crystal  space group  theory  result
In2Zn3S6  P3m1  r2SCAN+rVV10 and r2SCAN  maximum thickness-shear-mode (TSM) coupling coefficient k² 1.5 %; max. e31,f (clamped film) 0.11 C/m²; energy-harvesting figure of merit FOM_max 0.1 GPa
In2ZnSe2S2  C2  r2SCAN  refractive index n for polarisation along θ = 1° from z, φ = 180° from x 2.483; refractive index n_b (E ∥ b) 2.483; refractive index n_a (E ∥ a) 2.529